DFT results

compound, space group, case, theory, remark, result
Bi2SmLi3, "P-3m1, No. 164", holes in the valence band, r2SCAN + SOC, "The undoped crystal's own electrons and holes change the coefficient by 10 μV/K or more up to 10²⁰ per cm³ at 300 K, up to 10²⁰ at 600 K and up to 10²⁰ at 900 K, and the second set's often at heavier doping and lower temperature too. Those values, of which some even have their sign reversed, hang on the overlap, and on giving electrons and holes the same relaxation time. r2SCAN can close a real gap. In the DFT code and without spin-orbit coupling, HSE06 gives these bands no gap", (S²σ/τ)_max at room temperature 2.1 ×10¹⁰ W/(m K² s); (S²σ/τ)_max at T = 600 K 7.6 ×10¹⁰ W/(m K² s); (S²σ/τ)_max at T = 900 K 16 ×10¹⁰ W/(m K² s)
Re2ZnSr4O12, "R-3m, No. 166", holes in the valence band, r2SCAN + SOC, -, (S²σ/τ)_max at room temperature 28 ×10¹⁰ W/(m K² s); (S²σ/τ)_max at T = 600 K 35 ×10¹⁰ W/(m K² s); (S²σ/τ)_max at T = 900 K 36 ×10¹⁰ W/(m K² s)
Tl4GeS4, "Cc, No. 9", n-type conduction, HSE06 + SOC, -, (S²σ/τ)_max at room temperature 12 ×10¹⁰ W/(m K² s); (S²σ/τ)_max at T = 600 K 24 ×10¹⁰ W/(m K² s); (S²σ/τ)_max at T = 900 K 30 ×10¹⁰ W/(m K² s)
RhAsS4, "C2/m, No. 12", n-type conduction, HSE06 + SOC, -, (S²σ/τ)_max at room temperature 16 ×10¹⁰ W/(m K² s); (S²σ/τ)_max at T = 600 K 37 ×10¹⁰ W/(m K² s); (S²σ/τ)_max at T = 900 K 50 ×10¹⁰ W/(m K² s)
o-hafnium oxide, "Pca2_1, No. 29", holes in the valence band, HSE06 + SOC, -, (S²σ/τ)_max at room temperature 14 ×10¹⁰ W/(m K² s); (S²σ/τ)_max at T = 600 K 35 ×10¹⁰ W/(m K² s); (S²σ/τ)_max at T = 900 K 49 ×10¹⁰ W/(m K² s)
triclinic magnesium pyroborate, -, holes in the valence band, HSE06 + SOC, -, (S²σ/τ)_max at room temperature 12 ×10¹⁰ W/(m K² s); (S²σ/τ)_max at T = 600 K 12 ×10¹⁰ W/(m K² s); (S²σ/τ)_max at T = 900 K 11 ×10¹⁰ W/(m K² s)
SnBe2SiP4, "I-4, No. 82", n-type conduction, r2SCAN + SOC, -, (S²σ/τ)_max at room temperature subject to abs(S) ≥ 100 μV/K 2.6 ×10¹⁰ W/(m K² s); (S²σ/τ)_max at T = 600 K subject to abs(S) ≥ 100 μV/K 25 ×10¹⁰ W/(m K² s)
Ga4CdSb4Se, "R3m, No. 160", n-type conduction, r2SCAN + SOC, "The undoped crystal's own electrons and holes change the coefficient by 10 μV/K or more up to 10¹⁸ per cm³ at 600 K and up to 10¹⁸ at 900 K, and the second set's often at heavier doping and lower temperature too. Those values hang on the gap, and on giving electrons and holes the same relaxation time. r2SCAN usually makes a gap too narrow. HSE06 gives these bands a gap of 0.60 eV", (S²σ/τ)_max at room temperature subject to abs(S) ≥ 100 μV/K 0.62 ×10¹⁰ W/(m K² s); (S²σ/τ)_max at T = 600 K subject to abs(S) ≥ 100 μV/K 30 ×10¹⁰ W/(m K² s)